Task: estimate the ωB97X-D3(BJ) result for the protonolysis channel of the gas-phase RhCl(PF₃)₂ + HN(CH₃)₂ reaction leading to Rh(N(CH₃)₂)(PF₃)₂ + HCl.
Answer: ΔS_rxn at 298 K and 1 bar -27.8 J/(mol K) and ΔZPE_rxn -14.1 kJ mol⁻¹

Q: What does optB88-vdW//rev-vdW-DF2 give for HCHO* → HCO* + H* on Cp-precovered Rh(111) (1.9 Cp/nm²) (surface cell area 1.57 nm²) (remark: not checked against measurements)?
A: The reaction energy at infinite separation of the adsorbed species is -0.45 eV.

Q: What does TASK on r2SCAN geometries give for AlSb (F-43m) with Mg on 3.12% of the Al sites (5.4×10²⁰ cm⁻³) (periodic array of neutral dopants, at the undoped r2SCAN+rVV10 lattice, no spin-orbit coupling) (remark: not checked against measurements)?
A: The L-valley energy relative to the conduction band minimum in the undoped host is 0.373 eV, the doping-induced shift of the L valley relative to the conduction band edge is 0.008 eV, the conduction valley offset ΔEΓ from the band edge (undoped host) is 0.956 eV and the doping-induced shift of the Γ valley relative to the conduction band edge is -0.003 eV.

Q: What does binary-encounter-Bethe (BEB) theory on G0W0 levels//ωB97X-D3(BJ) give for gaseous 1,3,5-C6H3F3 (name: 1,3,5-trifluorobenzene) (remark: not checked against measurements)?
A: The total EI cross section (70 eV) is 14.4 Å², the total EI cross section (100 eV) is 14.7 Å², the total EI cross section (200 eV) is 12.6 Å², the total EI cross section (500 eV) is 7.86 Å² and the total EI cross section (1000 eV) is 4.89 Å².

Q: What does HISS give for Cu on Zn's site in zinc-blende ZnS in F-43m (net spin 1 μB at charge 0 and 0 μB at charge -1) (remark: such values missed their lab check)?
A: The E(q = 0, Req of q = -1) − E(q = 0, Req of q = 0) is 0.28 eV, the HR factor, q = 0, starting at the q = -1 geometry is 10, the accepting-mode phonon energy ħΩ for charge state 0, along the 0/-1 configuration coordinate is 24 meV, the E(q = -1, Req of q = 0) − E(q = -1, Req of q = -1) is 0.29 eV, the HR factor, q = -1, starting at the q = 0 geometry is 10 and the accepting-mode phonon energy ħΩ for charge state -1, along the 0/-1 configuration coordinate is 25 meV.

Task: estimate the r2SCAN with half a core hole result for an O atom (neighbours Ga at 1.95 Å (which has 5 O), In at 2.13 Å (6 O), In at 2.16 Å (6 O), In at 2.22 Å (6 O)) in amorphous oxide of In and Ga in the atomic ratio 2:1 (quenched structure 7, no defects, broadening of 1 eV, energy axis shifted so the ZnO peak matches experiment) (remark: not checked against measurements; a learned potential made the glass).
Answer: maximum cross-section σ_max of the 1st of 3 O K-edge absorption peaks 0.93 Mb, absolute height of the 2nd of 3 peaks in the oxygen K-edge absorption spectrum 0.91 Mb and O K-edge XANES intensity at the top of peak 3 of 3 (as a cross section) 1.04 Mb

Q: What does rev-vdW-DF2 give for the reaction Co(acac)2(g) + 5 SiH2Cl2(g) → CoSi2(s) + 3 SiCl2(g) + 3 C2H2(g) + 4 CO(g) + 7 H2(g) + 4 HCl(g) (acac: acetylacetonate) (remark: this method missed its lab check, putting depositions too far uphill)?
A: The ΔEel for the reaction is 18.70 eV, the reaction free energy at 200 °C with each gas at 1 bar is 6.88 eV, the reaction free energy at 300 °C with each gas at 1 bar is 4.77 eV and the reaction free energy at 400 °C with each gas at 1 bar is 2.66 eV.

Q: What does HSE06 give for a complex of a Li interstitial defect and Ti at the Hf position in monoclinic hafnium(IV) oxide in P2₁/c, No. 14 (charge 0, spin 1/2, about C1 symmetry, nucleus: Ti with 7 O at 2.02 to 2.41 Å and 1 Li at 2.31 Å, part of the defect and with the most spin) (remark: transition-metal guests' couplings missed their lab check; much of the isotropic part may be the PAW potential's error; the orbital term is left out, and may be large)?
A: The isotropic hyperfine parameter a for ⁴⁷Ti is 42.3 MHz.

Q: What does transition-state theory with Eckart tunneling on r2SCAN-D4//ωB97X-D3(BJ) give for the gas-phase proton-transfer reaction HfF₄ + PH₃ → Hf(PH₂)F₃ + HF (remark: the same calculation in ωB97M-V missed its lab check on rates)?
A: The log10 of the high-pressure-limit rate constant (cm³ molecule⁻¹ s⁻¹) at 100 °C is -31.8, the log10 of the high-pressure-limit rate constant (cm³ molecule⁻¹ s⁻¹) at 200 °C is -27.2, the log10 of the high-pressure-limit rate constant (cm³ molecule⁻¹ s⁻¹) at 300 °C is -24.5 and the log10 of the high-pressure-limit rate constant (cm³ molecule⁻¹ s⁻¹) at 400 °C is -22.7.

Q: What does RPBE give for a S adatom on Pd(100) (remark: not checked against measurements; the program warned about an electronic state; the slab's magnetism may be an artefact)?
A: The Eb of the adatom relative to the free atom (negative = bound) is -5.066 eV.

Q: What does r²SCAN give for V_O near the amorphous-Al₂O₃/ZnO(112̄0) interface (at a depth of 1.3 Å in amorphous Al₂O₃ from interface 2, with 2 Al and 1 Zn nearest neighbors) (remark: one site in one model; shallow levels aren't counted; a lower structure may be missing)?
A: The stable charge state across the ZnO band gap is 2 e.

Task: estimate the PBE0-D3(BJ)//ωB97X-D3(BJ) result for the gas-phase oxidative addition Ir(hfac)(CO)₂ + HCl → IrH(hfac)Cl(CO)₂ (hfac: hexafluoroacetylacetonate) (remark: the same calculation in ωB97M-V missed its lab check on transition metals' reaction enthalpies).
Answer: enthalpy of reaction at 298 K -39.5 kJ mol⁻¹

Task: estimate the HSE06 result for C on Si's site near the interface of nitrided SiO2 on the polar faces of 4H-SiC (1.1 Å into the 4H-SiC from interface 2, the C face, (000-1), of 4H-SiC against nitrided SiO2, at a site bonded to 2 C + 2 N) (remark: one site in one model).
Answer: integrated spin density in charge state 0 0.00 μ_B, minimum bond length at the C atom (C–N bond), charge state 0 1.403 Å and atomic charge of C in the intrinsic atomic orbital basis, charge state 0 0.37 e

Q: What does r²SCAN give for an O atom (bonded to 2 In and 1 Ga; 3.63 Å from the defect) at interstitial H (charge -1; as a hydroxyl; nearest metals In at 2.5 Å, In at 2.5 Å, In at 2.6 Å, In at 2.8 Å and Ga at 3.0 Å) in amorphous oxide of In and Ga in the atomic ratio 1:1 (remark: such values missed their lab check; a learned potential made the glass; metals trap two of the electrons, and in HSE06 such forms are almost never as stable as charge +1; includes a lasting rearrangement of the glass; the sign means little, as η is near 1)?
A: The ¹⁷O QCC (C_Q) is 4.62 MHz and the ηQ is 0.96.

Q: What does HSE06 give for a complex of an O vacancy and Ge at the Al position in α-aluminum(III) oxide in R3̄c, No. 167 (spin state with total moment 1 μB for defect charge 0 and 0 μB for defect charge -1)?
A: The mass-weighted displacement ΔQ between charge states 0 and -1 is 1.66 amu^½ Å and the peak atomic displacement for the 0/-1 charge-state pair is 0.17 Å.

Task: estimate the PBEsol on r2SCAN geometries result for one impact of a neutral 50 eV Ar atom on β-Si₃N₄ (0001) face with 6.0 F/nm² plus 6.0 NH/nm² (normal incidence at 0 K, aimed 0.1 Å off the highest Si, the path missing an F 1.1 Å above the top by 0.93 Å and an Si 0.1 Å below the top by 0.10 Å) (remark: not checked against measurements; one trajectory, not a mean).
Answer: energy of the relaxed post-impact slab and all outgoing species at rest, relative to the initial slab plus the isolated projectile 3.78 eV

Q: What does r²SCAN give for vacancy-mediated migration of Ga in RuTi in Pm3̄m, No. 221 (occupying the Ti lattice site, associated with a missing Ti atom) (remark: not checked against measurements; an upper bound; activation energies built on it missed their lab check)?
A: The barrier to long-range 3D migration is 2.68 eV and the peak energy of the highest impurity–vacancy exchange step, measured from the most strongly bound impurity–vacancy pair is 1.97 eV.

Task: estimate the r2SCAN ΔSCF on r2SCAN+rVV10 geometries result for a surface Ga atom (bonded to 3 O, and to Cl of the adsorbate; 0.1 Å below the adsorbate-free surface's top heavy atom; Ga-O 1.76 to 1.87 Å, Ga-adsorbate Cl 2.41 Å; one of 2 alike) beside reacted SiHCl3 (split into Cl2HSi (on Ga and O) and Cl (on Ga)) on bare (010)-oriented β-Ga₂O₃ surface (adsorption density 0.73 nm⁻²) (remark: its lab check passed, but had no case like this; the surface is metastable, as it has a lower form; its calibration, in a metal, may not carry over; other products may be lower).
Answer: Ga 2p3/2 binding energy (referenced to the vacuum level of the adsorbate-free surface, calibrated to one measured line) 1123.29 eV

Task: estimate the r2SCAN+rVV10 result for the reaction N(surface) + 3/2 F2(g) → 3 F(surface) + 1/2 N2(g) on initially clean cubic TaN(100) with 7.8 nm⁻² of N replaced, each by 3 F (0.77 nm² surface cell) (remark: not checked against measurements; a rebuilt layer, which a real surface needn't reach; r2SCAN+rVV10's magnetism here may be an artefact; the slab may be too thin; the starting surface has a lower form).
Answer: cumulative average reaction energy up to this coverage, starting from zero -11.70 eV

Q: What does HSE06 give for a complex of Zn at the Al position and Hf at the Al position in aluminium nitride (charge -1, spin 1/2, about Cs symmetry, nucleus: Hf with 5 N at 2.04 to 2.90 Å, part of the defect and with the most spin) (remark: hardly checked against measurements for such a metal; the orbital term is left out, and may be large; the isotropic part lacks core polarization)?
A: The ¹⁷⁷Hf HFC principal value Aii (lowest in magnitude) is 66.3 MHz, the ¹⁷⁷Hf HFC principal value Aii (second largest in magnitude) is 70.9 MHz and the largest-magnitude principal value of the ¹⁷⁷Hf hyperfine tensor is 140 MHz.

Task: estimate the r2SCAN+rVV10 result for zinc blende ZnO with Na on 25% of the cation sites and Sc on 25% of the cation sites (stress-free, one quasi-random Zn24Na12Sc12O48 cell).
Answer: mean net Bader charge of Zn 1.26 e, mean net Bader charge of Sc 2.00 e, mean net Bader charge of Na 0.85 e and mean net Bader charge of O -1.34 e

Q: What does HSE06 give for an As monovacancy near the interface of Al₂O₃-capped, Ga-terminated GaAs(001) (1.7 Å from interface 1 into the GaAs, whose upper (001) face is cation-terminated and abuts Al₂O₃) (remark: one site in one model; a metastable level; the defect moves or rebonds away from this site; this method missed its lab check)?
A: The ε(-2/-3) − E_VBM, GaAs is 0.60 eV.

Task: estimate the RPBE on rescaled r2SCAN geometries result for a He interstitial defect in trimolybdenum silicide in Pm3̄n, No. 223 (other low-energy He site, coordination shell 3 Mo + 1 Si, distance to nearest ideal Si position 1.66 Å) (remark: not checked against measurements).
Answer: relative energy E_rel with respect to the site most favoured by r2SCAN (He with 3 Mo and 2 Si neighbours, no zero-point correction) 0.25 eV

Task: estimate the harmonic transition-state theory on optB88-vdW//rev-vdW-DF2 result for Al(CH₃)₂ClI(ads) → Al(CH₃)₂I(ads) + Cl(ads) on Al/Cu-terminated θ-CuAl₂(101) (remark: the same calculation in rev-vdW-DF2 missed its lab check on barriers).
Answer: log10 of the forward rate coefficient in s⁻¹ at 200 °C 9.2, log10 of the forward rate coefficient in s⁻¹ at 300 °C 9.7 and log10 of the forward rate coefficient in s⁻¹ at 400 °C 10.1